First-principles data

1. PtPb2 (No. 140), at the r2SCAN equilibrium geometry: r²SCAN+SOC + Boltzmann transport with a constant mean free path (remark: the same calculation in r2SCAN missed its lab check; the mean Hall coefficient's sign depends on the scattering that is assumed) ordinary Hall effect (OHE) coefficient in a weak a-axis magnetic field at 295 K (negative for electrons) 1.99 ×10⁻¹⁰ m³/C, weak-field ordinary Hall constant at 295 K for a c-axis field (positive if hole-like) 0.858 ×10⁻¹⁰ m³/C, ordinary Hall effect (OHE) coefficient averaged over orientations at 295 K (weak field, negative for electrons) 1.61 ×10⁻¹⁰ m³/C
2. SrGe2 (No. 164), at the r2SCAN equilibrium geometry: r²SCAN+SOC + Boltzmann transport with a constant mean free path (remark: the same calculation in r2SCAN missed its lab check; the mean Hall coefficient's sign depends on the scattering that is assumed; so anisotropic that a polycrystal's value can lie far from the mean) ordinary Hall effect (OHE) coefficient in a weak a-axis magnetic field at 295 K (negative for electrons) -6.82 ×10⁻¹⁰ m³/C, weak-field ordinary Hall constant at 295 K for a c-axis field (positive if hole-like) -19.1 ×10⁻¹⁰ m³/C, ordinary Hall effect (OHE) coefficient averaged over orientations at 295 K (weak field, negative for electrons) -10.9 ×10⁻¹⁰ m³/C
3. A15 Mo3Al (Pm-3n), r2SCAN structure: r²SCAN+SOC + Boltzmann transport with a constant relaxation time (remark: the same calculation in r2SCAN missed its lab check on Hall coefficients for a constant mean free path; the mean Hall coefficient's sign depends on the scattering that is assumed) normal Hall coefficient at 295 K (low field, negative for n-type conduction) -0.115 ×10⁻¹⁰ m³/C
4. hexagonal close-packed Tl, at the r2SCAN equilibrium geometry: HSE06 + Boltzmann transport with a constant relaxation time (remark: the same calculation in r2SCAN missed its lab check on Hall coefficients for a constant mean free path) ordinary Hall effect (OHE) coefficient in a weak a-axis magnetic field at 295 K (negative for electrons) -1.54 ×10⁻¹⁰ m³/C, weak-field ordinary Hall constant at 295 K for a c-axis field (positive if hole-like) -1.06 ×10⁻¹⁰ m³/C, ordinary Hall effect (OHE) coefficient averaged over orientations at 295 K (weak field, negative for electrons) -1.38 ×10⁻¹⁰ m³/C
5. Pd13Tl9 (No. 164), at the r2SCAN equilibrium geometry: PBEsol + Boltzmann transport with a constant relaxation time (remark: the same calculation in r2SCAN missed its lab check on Hall coefficients for a constant mean free path; a component's sign depends on the scattering that is assumed) ordinary Hall effect (OHE) coefficient in a weak a-axis magnetic field at 295 K (negative for electrons) -4.08 ×10⁻¹⁰ m³/C, weak-field ordinary Hall constant at 295 K for a c-axis field (positive if hole-like) -2.09 ×10⁻¹⁰ m³/C, ordinary Hall effect (OHE) coefficient averaged over orientations at 295 K (weak field, negative for electrons) -3.42 ×10⁻¹⁰ m³/C
6. La3GaBr3 (Pm-3m), r2SCAN structure: LAK + Boltzmann transport with a constant mean free path (remark: the same calculation in r2SCAN missed its lab check; without dispersion, so weakly bound layers or chains may lie too far apart) normal Hall coefficient at 295 K (low field, negative for n-type conduction) -11.2 ×10⁻¹⁰ m³/C
7. Zr3Al4C6 (R-3m), r2SCAN structure: LAK + Boltzmann transport with a constant mean free path (remark: the same calculation in r2SCAN missed its lab check; a component's sign depends on the scattering that is assumed; may not be converged; so anisotropic that a polycrystal's value can lie far from the mean) ordinary Hall effect (OHE) coefficient in a weak a-axis magnetic field at 295 K (negative for electrons) 15.1 ×10⁻¹⁰ m³/C, weak-field ordinary Hall constant at 295 K for a c-axis field (positive if hole-like) 1.45 ×10⁻¹⁰ m³/C, ordinary Hall effect (OHE) coefficient averaged over orientations at 295 K (weak field, negative for electrons) 10.5 ×10⁻¹⁰ m³/C
8. Bi5Cu4S10 (No. 12), r2SCAN-relaxed structure, b < c < a: LAK + Boltzmann transport with a constant relaxation time (remark: the same calculation in r2SCAN missed its lab check on Hall coefficients for a constant mean free path; a component's sign depends on the scattering that is assumed; so anisotropic that a polycrystal's value can lie far from the mean) ordinary Hall effect (OHE) coefficient averaged over orientations at 295 K (weak field, negative for electrons) 4.55 ×10⁻¹⁰ m³/C